DFT results

Q: What does a model fitted to full electron-phonon transport (PBEsol, on bands fitted to HSE06's) give for ordered ZnGe0.5Si0.5N2 in I-4 (carriers: electrons)?
A: The n-type PF_max (averaged over directions, model fitted to full electron-phonon matrix elements) is 11 μW/(cm K²).

Task: estimate the a model fitted to full electron-phonon transport (PBEsol, on bands fitted to HSE06's) result for AlBP2 in I-42d (carriers: electrons).
Answer: n-type PF_max (averaged over directions, model fitted to full electron-phonon matrix elements) 22 μW/(cm K²)